DFT results

With r2SCAN meta-GGA, we obtain for InIrS (space group P2₁/c) a heat of formation of -0.32 eV per atom.